Simulation summary

regular Si atom (as a self-trapping site) near the interface of monoclinic HfO2(001) on amorphous SiO2, 0.6 Å into the amorphous SiO2 from interface 1, at a site bonded to 4 O by HISS (remark: one site in one model; includes a wider rearrangement of the stack; the same calculation in HSE06 missed its lab check) -> height of the 0/-2 charge-state transition level above the valence band maximum of monoclinic HfO2 5.96 eV
reaction Zn(Me-amd)* → Zn* + Me-amd* on Rh(111), Me-amd: N,N'-dimethylacetamidinate by optB88-vdW//rev-vdW-DF2 (remark: this method puts whole depositions too far uphill) -> ΔE_rxn (species adsorbed separately) -0.26 eV
Ti–O bond cleavage in the titanium silicate cluster model Ti(OH)3–OSi(OH)3 by HF with H3O⁺ in aqueous solution, 3 further explicit waters, etchant at 1 mol/L, its parts already together, a path on which the metal first binds the new group by ωB97M-V/C-PCM//B3LYP-D4 (remark: this method missed its lab check; the metal has fewer neighbors than in many solids, so may react far more easily than its film; the metal may hold too few waters; ωB97M-V's barriers on metals are below measured ones; forms with a further bridge, which can be much lower, were left out) -> largest free energy barrier at 25 °C measured from the reactants or any preceding minimum 35.9 kJ/mol, per-bond log10 TST rate (rate in s⁻¹) for 1 M preassociated etchant at T = 25 °C 6.5
monoclinic ZrO2 (P2_1/c, #14), substitutional Ca impurity at the Zr site (CaZr), net spin 1 μB at charge -1 and 0 μB at charge -2 by HISS (remark: one charge is never the lowest (negative U); such values missed their lab check) -> vertical emission energy for recombination of a conduction band electron with the defect in charge state -1 3.18 eV
CH2C adsorbed on the Ni/Si termination of NiSi(111) by RPBE//rev-vdW-DF2 (remark: the same calculation in rev-vdW-DF2 missed its lab check) -> formation energy referenced to gas-phase CH4 and H2 2.58 eV
amorphous multicomponent oxide with In, Ga and Zn cations in a mole ratio of 5:1:3, Zn atom (neighbours O at 2.04, 2.05, 2.05, 2.07 and 2.23 Å; nearest metal In at 3.20 Å), defect-free, quenched sample 2 by LAK ΔSCF on r²SCAN geometries (remark: not checked against measurements; a learned potential made the glass) -> Zn 2p XPS binding energy shift vs. the mean over Zn atoms in the defect-free film -0.24 eV
aqueous Si-N acid hydrolysis of Si(NH2)3-NHSiH3 (SiN cluster model) with H3O⁺, 3 further explicit waters, etchant at 1 mol/L, an alternative to the lowest path found, associative path by LC-ωPBE-D3(BJ)/SMD//B3LYP-D4 (remark: this method missed its lab check; ωB97M-V's Si-N barriers are far below those from measured etch rates) -> largest free energy barrier at 25 °C measured from the reactants or any preceding minimum 69.1 kJ/mol
Ti solute at the fcc Ir Σ3 (111)[1-10] STGB (coherent twin), substituting for Ir, 3.12 solute atoms per nm² by LAK + Landauer transport (remark: the same calculation in r2SCAN missed its lab check on pure metals' clean boundaries; may not be converged) -> RA_doped − RA_clean 0.261 fΩ m², RA product 0.361 fΩ m², mean electron reflection probability 40.1 %, Landauer–Büttiker conductance per unit area 1.111 ×10¹⁵ S/m²
bare Mo(110), Mo(CO)6 adsorbed on a full inhibitor layer of CF3COOH (bound by CF3COOH → C2OF3* + O* + ½ H2; 3.9 per nm²), 1.54 nm² cell by transition-state theory on rev-vdW-DF2//r²SCAN+rVV10 (remark: not checked against measurements; with estimated vibrations) -> Arrhenius E_a for molecular desorption at 250 °C 0.36 eV, log10 of the first-order rate constant for molecular desorption in s⁻¹ at 150 °C 12.1, log10 of the first-order rate constant for molecular desorption in s⁻¹ at 250 °C 13.0
(O2)_i in a-InZnO (In:Zn = 1:3), at a site beside a void where it rests at charge 0 as a triplet O2 molecule, with O bonded to no metal, and O bonded to Zn at 2.30 Å by HSE06 (remark: a learned potential made the glass; not checked against measurements, and a related check on crystals missed; one site in one model) -> E_c − ε(0/−2) 0.45 eV, E_c − ε(0/−1) 0.58 eV, E_c − ε(−1/−2) 0.32 eV
amorphous Al2O3 with 7.2 OH per nm², reaction O-H* + MoCl5 → O-MoCl4* + HCl at a full inhibitor layer of aniline (bound by aniline + OH* → C6H6N* + H2O; 4.5 per nm²), less one molecule per cell,, 1.11 nm² cell by r²SCAN+rVV10 (remark: a surface atom is drawn up, over an unknown barrier; an unconfirmed saddle; one patch of a glass that a learned potential made; the slab has a lower form) -> q_Bader of the reacting O atom at the transition state -1.30 e, q_Bader of the reacting H atom at the transition state 0.44 e, q_Bader of the reacting Mo atom at the transition state 2.01 e, q_Bader of the reacting Cl atom at the transition state -0.42 e
Si(001)-(2×1), bare except at the reaction site, reaction PH* → P* + H* (decomposition of an adsorbed fragment; the group's H moves to a surface Si atom that is two bonds from its site) bridging the two atoms of one dimer (Si and Si), 2.36 nm² cell by transition-state theory on HSE06-D3(BJ)//r²SCAN+rVV10 (remark: r2SCAN+rVV10 missed its lab check on barriers; the path was followed in a higher electronic state) -> log k (base 10, s⁻¹), 400 °C 5.2, log k (base 10, s⁻¹), 600 °C 6.9, log k (base 10, s⁻¹), 800 °C 8.1, log k (base 10, s⁻¹), 1000 °C 8.8
TiSi2 (Cmcm), randomly placed interstitial O atoms, 6.1 per 100 lattice sites, atoms at rest, averaged over directions by LDA + Kubo-Greenwood on PBEsol geometries (remark: not checked against measurements) -> ρ_res 144 μΩ·cm, specific residual resistivity of the defects ρ_0/c 24 μΩ cm per % of sites
an O vacancy near the interface of amorphous Al2O3 on amorphous InGaZnO4, 2.4 Å into the amorphous InGaZnO4 from interface 1, total charge 0, reaction: the O vacancy + H2 → 2 H on its cations by RPBE (remark: one path at one site in one model; the H2 is bound to the site; may include a change elsewhere in the stack; not checked against measurements) -> E_TS − E_FS 1.39 eV
amorphous Ga-Zn-O with Ga:Zn = 1:1, Ga atom (bonded to 4 O at 1.80 to 1.91 Å), defect-free, quenched sample 2 by r2SCAN (remark: such values missed their lab check; a learned potential made the glass) -> NQCC C_Q for Ga-71 -21.2 MHz, electric field gradient asymmetry parameter 0.34
gas-phase dissociation iBu⁺ (rearranged) → iPr + CH2⁺, parent molecule: isobutyl radical by ωB97M-V//ωB97X-D3(BJ) (remark: not checked against measurements) -> dissociation energy at 0 K 8.02 eV